Computed values

At the PBEsol ΔSCF on r²SCAN+rVV10 geometries level, an F atom (in F3Si; bonded to Si; one of 3 alike) of reacted SiF4 (split into F3Si (on O) and F (on Mo)) on Mo(110)-(2×1)-O (θ = 1/2, 3-fold hollow sites) (surface concentration Γ = 0.89 nm⁻²) (remark: not checked against measurements; other products may be lower) shows a F 1s core-electron binding energy shift (ΔCEBE) relative to F bound to Si in an isolated SiF4 molecule once the adsorbate-free substrate's work function is added of -2.25 eV.
At the PBEsol on r²SCAN+rVV10 geometries level, a T-phase (P42/nmc) Hf0.5Zr0.5O2 (112) film with 8 layers of metal ions and vacuum on both sides (indexed on a 3.6 × 3.6 × 5.2 Å cell, Hf and Zr in alternate planes, with 1 × (3 O replaced by 2 N) on each face per 37 Å² cell) (remark: not checked against measurements) shows a bulk energy of the parent phase with respect to monoclinic P21/c bulk of 106.6 meV per cation.
According to r2SCAN, NiAl (CsCl structure) Σ3 (111)[1-10] STGB containing interstitial F (7.04 at/nm² of solute) (remark: the solute changed the boundary's structure) has a minimum F-Al internuclear distance of 1.80 Å, a minimum F-Ni internuclear distance of 2.23 Å, a QTAIM (Bader) atomic charge of the F solute of -0.99 e and an expansion normal to the boundary relative to the clean boundary of 0.72 Å.
According to r²SCAN + T-matrix and Boltzmann transport, a B_{Be} center in bromellite (BeO) (defects of charge +1 at 1×10²⁰ cm⁻³, 300 K, single-mode relaxation time approximation, no scattering by free electrons or holes) (remark: this method missed its lab check on dopants that give free carriers; the defect's scattering is probably a little low) has a phonon frequency f_50 at 50% of the accumulated κph of 8.8 THz and a MFP at the 50% point of the phonon thermal conductivity accumulation function of 70 nm.
According to r2SCAN, wurtzite AlN doped with 25% Sc on the cation sites ((0001)-oriented film at +3% epitaxial strain, biaxial, one Al36Sc12N48 special quasirandom structure, uniform switching through the hexagonal layered (h-BN-type) phase) has a Ps = ΔP/2 along the c axis of 97.8 μC cm⁻².
At the r2SCAN level, a B_{Si}-H_{i} pair in beta-Si3N4 (P63/m) (total spin moment of 1 μB in the -1 charge state and 0 μB in the -2 charge state, with a metastable structure in the -1 charge state) (remark: it has rearranged away from the named sites; one charge is never the lowest (negative U); the pair isn't bound at some charges; such energies were too low in their lab check) shows a classical (Franck-Condon) emission energy for radiative electron capture at charge -1 of 2.52 eV, a vertical optical ionization energy, electron to the conduction band, initial charge state -2 of 4.06 eV, a vertical emission energy for radiative hole capture at charge state -2 of 0.93 eV and a vertical photoionization energy for hole emission from charge state -1 of 2.47 eV.
At the transition-state theory on rev-vdW-DF2//r²SCAN+rVV10 level, bis(ethylcyclopentadienyl)ruthenium adsorbed on a full inhibitor layer of butyltrihydroxysilane (bound by Si(nBu)(OH)3 + H* → SiC4H11O2* + H2O; 2.8 per nm²), less one molecule per cell, on OH-terminated amorphous SiO2 (4.1 OH nm⁻²) (10 Pa gas pressure, 1.45 nm² cell) (remark: not checked against measurements; one patch of a glass that a learned potential made; the slab has a lower form; with estimated vibrations) shows a log10 of the equilibrium site occupancy (fraction of sites) by the intact molecule at 250 °C, neglecting reactions of -5.8.
According to scalar-relativistic ωB97M-V, an isolated pair of neutral P and Cl atoms (lowest electronic state found, head-on collision, by centre-of-mass energy) (remark: not checked against measurements) has a classical turning point at 1 eV of 1.554 Å, a classical turning point at 3 eV of 1.494 Å, a classical turning point at 10 eV of 1.363 Å, a classical turning point at 30 eV of 1.182 Å, a classical turning point at 100 eV of 0.925 Å and a classical turning point at 300 eV of 0.651 Å.